Calculated properties

a (001)-oriented PtSbAs surface (P21/c) (9.4 Å slab) was studied in GGA-PBEsol, where its work function equals 4.87 eV.
Within r²SCAN, a neutral Ni antisite on the Pt site (Ni_{Pt}) (next to 12 Ni) in MnPt3Ni8 (P2/m) (24-atom cell, μi = μi(pure element)) is found to have a formation energy of 0.62 eV.
A neutral Zr vacancy (V_{Zr}) (3-fold site) in Zr4ZnO2 (P21/m) (28 atoms per supercell) was studied in GGA-PBEsol, where its density of states within about 0.4 eV of the Fermi level equals 0.475 states/eV per atom.
a (10-10)-oriented Y2SnC surface (P63/mmc) (15.5 Å slab) was studied in WC, where its work function equals 2.32 eV.
Within SevenNet-l3i5 (machine-learned potential), VFe2Pt2 (C2/m) (remark: doubtful: it relaxed to a cell whose proportions differ from the given one's by over 8%) is found to have a formation energy of -0.29 eV/atom.
Within B1WC, Mg2HgZn3S6 (Cm) is found to have a theoretical widest gap near the Fermi level of 2.677 eV and a theoretical gap between filled and empty levels of 2.677 eV.
Hf4ZrN4 (I4/m) was studied in r2SCAN+SOC, where its density of states within about 0.4 eV of the Fermi level equals 0.364 states/eV per atom.
A two-dimensional structure of AcFBrI (R3m) (2 monolayers) was studied in r2SCAN+D3(BJ)+SOC, where its cleavage energy equals 0.19 J/m2.
Within HSE, Sr substituting for Ti in tetragonal PbTiO3 (P4mm) (1 in 8) is found to have a theoretical widest gap near the Fermi level of 3.117 eV and a theoretical gap between filled and empty levels of 0.000 eV.
Within GGA-PBEsol, Zr2Pt2AlBi (I-42d) is found to have a bulk modulus of 137 GPa.
Sr4CaB3PN5 (P4/mmm) (close dopant pair) was studied in GGA-PBEsol (remark: doubtful: the cells may differ in a second way, such as a distortion that only some of them made, so their differences needn't come from the stated change), where its interaction energy of the pair (negative for attraction) equals 1.814 eV.
Within GGA-PBEsol, a neutral Fe vacancy in FeMn2S4 (Cm) (28-atom cell) (remark: doubtful) is found to have a density of states within about 0.4 eV of the Fermi level of 0.708 states/eV per atom, a spin polarisation near the Fermi level of 8.89 %, a net spin moment of the cell of 0.302 μB and a largest spin moment on one atom of 3.216 μB.